Computed values

amorphous In-Zn-O with In:Zn = 2:1, O atom (bonded to 4 In; 3.45 Å from the defect) at an O vacancy with one H 3.1 Å away (charge -1; as H on metal; the missing O was bonded to 3 In; the metals nearest to the vacant site are In at 1.5 Å, In at 2.1 Å, In at 2.4 Å, Zn at 2.4 Å and In at 3.6 Å) by DFT (r2SCAN) (remark: such values missed their lab check; a learned potential made the glass; it may ionize in a larger cell; metals trap two of the electrons, and in HSE06 such forms are almost never as stable as charge +1; includes a lasting rearrangement of the glass) → ¹⁷O NMR quadrupolar coupling parameter C_Q -1.69 MHz, electric-field-gradient (EFG) asymmetry η 0.69
amorphous In-Ga-Zn oxide (In:Ga:Zn = 1:2:1), O atom (bonded to 2 Ga and 2 Zn; 2.74 Å from the defect) at an O vacancy holding one H (charge +1; as H on metal; the missing O was bonded to 2 Ga and 1 Zn; nearest metals Ga at 1.6 Å, Zn at 2.6 Å, Ga at 2.7 Å, Ga at 2.9 Å and Ga at 3.1 Å) by DFT (r2SCAN) (remark: such values missed their lab check; a learned potential made the glass) → ¹⁷O NMR quadrupolar coupling parameter C_Q 1.60 MHz, electric-field-gradient (EFG) asymmetry η 0.81